Simulation summary

r²SCAN+rVV10 predicts that Li₄ZnBr₆ (#9) has a hole mass (at 17° from [10−1]) of 2.9 m_e, a hole mass (along b) of 2.9 m_e and a hole mass (at 14° from [101]) of 4.3 m_e.